CoSi₂ (space group Fm3̄m, no. 225), free-standing (111) nanofilm (thickness 1.84 nm), atomic layers: 18, termination: Si on Co (both surfaces), as-cut outer layer spacing: 0.77 Å by PBEsol on rescaled r²SCAN geometries (remark: not checked against measurements) → excess energy over the bulk crystal (0 K) 0.148 eV/atom, excess energy per nominal surface area (0 K) 1.75 J/m²
amorphous multicomponent oxide with In, Ga and Zn cations in a mole ratio of 3:1:1, O atom (of a hydroxyl; neighbours Ga at 2.04 Å (which has 5 O), In at 2.28 Å (5 O), In at 2.34 Å (6 O); H at 0.979 Å; 0.98 Å from the defect) at interstitial H (charge +1; as a hydroxyl; nearest metals Ga at 2.5 Å, Zn at 2.6 Å, In at 2.7 Å, In at 2.9 Å and In at 3.1 Å) by LAK with a full core hole on r²SCAN geometries (remark: such values missed their lab check; a learned potential made the glass) → shift of the onset of the O K-edge absorption (relative to the same atom without the defect) 2.02 eV, shift of the centroid of the O K-edge absorption (relative to the same atom without the defect) 0.81 eV
Mn(EtCp)2 adsorbed on α-cristobalite SiO2(101) with 4.9 single silanols per nm², intact molecule, surface coverage 0.61 nm^-2 by r²SCAN+rVV10 → net Bader charge on the adsorbate 0.07 e, vacuum level shift on adsorption -0.16 eV, magnitude of the adsorbate's Hirshfeld spin moment 4.87 μB
hydrogenated amorphous silicon carbide (SiC:H) with 42% H (modelled as Si40C44H60), one HCl molecule by transition-state theory on r²SCAN+rVV10 (remark: not checked against measurements; the glass is a bond-switching model; for the intact gas, which may also react with the glass; uncertain by an order of magnitude or more; a real film may be far more permeable; in some cells a lower path may be missing, or the gas reacts beyond the saddle) → log10 of the permeability in mol/(m s Pa) (dilute gas, 25 °C, median over 5 cells) -52.9, log10 of the permeability in mol/(m s Pa) (dilute gas, 200 °C, median over 5 cells) -39.2, log10 of the permeability in mol/(m s Pa) (dilute gas, 400 °C, median over 5 cells) -32.2
Au2InGa2 (space group P63/mmc), r2SCAN structure by HSE06 + Boltzmann transport with a constant mean free path (remark: not checked against measurements) → transverse orbital magnetoresistance Δρ/ρ (averaged over three axes, with field times mean free path at 100 T nm) 1.8 %, transverse orbital magnetoresistance Δρ/ρ (averaged over three axes, with field times mean free path at 1000 T nm) 42 %, longitudinal orbital magnetoresistance Δρ/ρ (averaged over three axes, with field times mean free path at 100 T nm) 0.63 %, longitudinal orbital magnetoresistance Δρ/ρ (averaged over three axes, with field times mean free path at 1000 T nm) 11 %
trivalent silicon defect bonded to three oxygen atoms near the SiO₂/Si(001) interface in model 2, 2.6 Å into the amorphous SiO2 from interface 1, total charge 0, reaction: Si• + HF → Si-F + H by LC-ωPBE (remark: one path at one site in one model; the released atom ends up bonded, not free; may include a change elsewhere in the stack; not checked against measurements) → energy of the transition state relative to the neutral dangling bond alone and HF in the gas 1.10 eV, reaction energy from separated reactants to separated products -1.11 eV
[Cr(OH)(H₂O)₄]⁺(aq), square pyramidal, quintet by ωB97M-V/SMD//B3LYP-D4 with no outer waters → intrinsic atomic orbital charge on Cr 1.24 e, mean intrinsic atomic orbital charge per water ligand 0.11 e, intrinsic atomic orbital charge on the hydroxide ligand -0.70 e, intrinsic atomic orbital charge on the most positive H 0.439 e, spin population on Cr 3.89
amorphous form of In₂O₃, O atom (bonded to 4 In; 2.58 Å from the defect) at interstitial H (charge -1; as H on metal; nearest metals In at 1.8 Å, In at 2.3 Å, In at 2.5 Å, In at 2.5 Å and In at 3.2 Å) by DFT-r2SCAN (remark: such values missed their lab check; a learned potential made the glass; usually not the lowest form at this charge) → quadrupole coupling C_Q of ¹⁷O -2.67 MHz, field-gradient asymmetry η 0.67